Calculated properties

[r2SCAN molecular dynamics] GaN (P63mc), recoiling Ga atom, wurtzite structure, bonded to 4 N, 192-atom cell at 0 K, kicked along [-0.7 1 -0.3 0.12], 50° from pointing at a bonded neighbour, on a line that passes 0.8 Å from the Ga atom 3.1 Å ahead (remark: not checked against measurements): stored energy E_stored of the relaxed displacement damage from a primary knock-on atom of 35.7 eV = 11.77 eV
[RPBE on r2SCAN geometries] hafnium dioxide (HfO₂), recoil event initiated on the oxygen sublattice, baddeleyite-type monoclinic cell, a < b < c, β = 99°, recoil atom bonded to 3 Hf, 192-atom supercell at 0 K, PKA direction [-0.48 0.21 1], 46° off the direction to a bonded neighbour, impact parameter 1.1 Å to the O atom 2.5 Å ahead, single trajectory, PKA energy 88.7 eV (remark: not checked against measurements): stored defect energy after relaxation = 4.94 eV
[HSE06 on r2SCAN geometries] IGZO (InGaZnO₄), recoil event initiated on the oxygen sublattice, layered, Ga/Zn-ordered, axes b < a < c, PKA bonded to 1 Ga and 3 In, 182-atom supercell, 0 K, recoil ~3° off [1̄00], 28° from the closest bond direction, impact parameter 1.1 Å to the In atom 2.0 Å ahead, single trajectory, recoil energy 22.6 eV (remark: not checked against measurements; may depend on the k-points and the cell's size): stored defect energy after relaxation = 5.92 eV